Simulation summary

C [Fd-3m], substitutional Pt impurity, charge -2, spin 1, about C3v symmetry, nucleus: C with 4 C at 1.52 to 1.55 Å, 3.94 Å from the atom with the most spin, mean of 6 alike / HSE06 (remark: the ground state is unsure) / smallest-magnitude principal value of the ¹³C hyperfine tensor 20.7 MHz / ¹³C hyperfine tensor eigenvalue with the second-largest absolute value 20.8 MHz / largest-magnitude principal value of the ¹³C hyperfine tensor 25.4 MHz / core-polarization correction to the ¹³C Fermi-contact hyperfine coupling -1.15 MHz
4H-SiC, pair made of the C self-interstitial and a S dopant on a C site, 4H polytype, charge +1, spin 1/2, on the hexagonal site of C, about C1 symmetry, nucleus: C with 4 Si at 1.86 to 1.89 Å, 2.69 Å from the atom with the most spin / HSE06 / smallest-magnitude principal value of the ¹³C hyperfine tensor 22.6 MHz / ¹³C hyperfine tensor eigenvalue with the second-largest absolute value 22.9 MHz / largest-magnitude principal value of the ¹³C hyperfine tensor 31.6 MHz / core-polarization correction to the ¹³C Fermi-contact hyperfine coupling -2.27 MHz